Compound  System  Method  Remark  Gallium 2p core-level binding energy minus its mean value in the film without defects [eV]
Ga-Zn-O in the amorphous phase (Ga:Zn at. ratio 1:2)  Ga atom (with a share of the trapped electrons; neighbours O at 1.89, 1.93 and 1.96 Å; nearest metal Ga at 2.52 Å; 1.64 Å from the defect) at an O vacancy with one H 2.8 Å away (charge -1; as H on metal; the missing O was bonded to 3 Ga; the metals nearest to the vacant site are Ga at 1.5 Å, Ga at 1.6 Å, Ga at 2.5 Å, Zn at 3.3 Å and Zn at 3.7 Å)  r2SCAN ΔSCF  not checked against measurements; a learned potential made the glass; metals trap two of the electrons, and in HSE06 such forms are almost never as stable as charge +1; without the cell's charged background, about 0.2 eV higher per unit of positive charge  -0.15
Ga-Zn-O in the amorphous phase (Ga:Zn at. ratio 1:1)  Ga atom (with a share of the trapped electrons; neighbours O at 1.87, 1.90 and 1.99 Å; nearest metal Ga at 2.46 Å; 4.18 Å from the defect) at interstitial H (charge -1; as a hydroxyl; nearest metals Zn at 2.4 Å, Zn at 2.5 Å, Ga at 2.6 Å, Ga at 2.8 Å and Zn at 3.0 Å)  LAK ΔSCF on r2SCAN geometries  not checked against measurements; a learned potential made the glass; metals trap two of the electrons; includes a lasting rearrangement of the glass; without the cell's charged background, about 0.2 eV higher per unit of positive charge  -0.59